[ωB97X-D3(BJ)] gaseous SnClI3⁺, doublet, cation of: chlorotriiodotin: largest I-Sn-I angle = 118 degrees